Simulation summary

According to HSE06, NiPt intermetallic [P4/mmm, tetragonal] (on the lattice of RuPt) has a min. optical phonon freq. at Γ (imag. as negative) of 130.8 cm⁻¹.
According to HSE06, tin selenide (Sn3Se2) [I4/mmm, tetragonal] has a N(E) within ~0.2 eV of E_F of 0.297 states/eV per atom.